Compound; Space group; Case; Method; Result
RuCo2NiSi4; R-3m; -3.6% uniaxial strain along [11-20], other dimensions held; PBE; "average nearest-neighbor distance ⟨dNN⟩ 2.372 Å; shortest Si nearest-neighbour distance 2.351 Å; maximum first-shell bond length around silicon 2.961 Å"
defect chalcopyrite HgIn2Se4; -; -; r2SCAN; lowest zone-center optical phonon frequency (negative if imaginary) 42.77 cm⁻¹